{"compound": "monoclinic K₂W₃O₁₂Te", "space_group": "P2₁/c", "method": "r²SCAN", "electron band mass [m0]": 2.60}
{"compound": "orthorhombic Al₂BaSe₂S₂", "space_group": "Cccm", "method": "HSE06", "calculated bandgap [eV]": 4.3}
{"compound": "orthorhombic Hg₂CuNaF₈", "space_group": "Cmmm", "method": "HSE06", "calculated bandgap [eV]": 2.6}
{"compound": "orthorhombic IrYB₄", "space_group": "Pbam", "method": "r²SCAN", "reflectance trough wavelength [nm]": 670, "reflectivity at the dip wavelength [%]": 37}